DFT results

| Crystal | Case | Method | Remark | log10 of the uptake rate ratio of Cu(111) to SiO<sub>2</sub> at 150 °C | log10 of the uptake rate ratio of Cu(111) to SiO<sub>2</sub> at 250 °C | log10 of the uptake rate ratio of Cu(111) to SiO<sub>2</sub> at 350 °C |
|---|---|---|---|---|---|---|
| Cu(111) (clean) vs. a-SiO<sub>2</sub> (4.1 OH nm⁻²) | initial uptake of HfI4 after the inhibitor pyridine (100 Pa; a full layer wherever it stays), precursor at 10 Pa | transition-state theory on optB88-vdW//r²SCAN+rVV10 (no better than guessing on published processes) | r2SCAN+rVV10 missed its lab check on sticking probabilities; first steps on ideal surfaces, not a film's selectivity; one patch of a glass that a learned potential made; the reference surface relaxed to a lower form; the slab has a lower form; this approach missed its lab check on selectivity; uptake on Cu(111) is rough | 0.0 | 0.0 | -0.8 |